SiOCH model surface of methylated a-SiO2 (2.8 Si-CH3/nm², 1.4 OH/nm²), reaction O-H* + AlEt3 → O-AlEt2* + C2H6 (AlEt3 = triethylaluminium), 1.45 nm² supercell / ωB97M-V//r²SCAN+rVV10 (remark: r2SCAN+rVV10 missed its lab check on barriers; one patch of a glass that a learned potential made; the slab may have a lower form) / transition-state energy relative to the adsorbed state: 0.44 eV / apparent barrier (transition state vs. separated reactants): -0.69 eV
otherwise chlorine-terminated Si(001)-2×1 surface, reaction Si3H8(g) → Si2H5* + SiH3* (dissociative adsorption) at the two atoms of one dimer (bare Si and bare Si), 2.36 nm² supercell / RPBE//r²SCAN+rVV10 (remark: r2SCAN+rVV10 missed its lab check on barriers) / barrier height ΔE‡ referenced to the adsorbed reactant state: 0.70 eV / ΔE‡ relative to separated reactants: 1.04 eV / reverse activation energy: 2.36 eV / overall reaction barrier, taken as the largest uphill energy difference from any earlier to any later state: 1.04 eV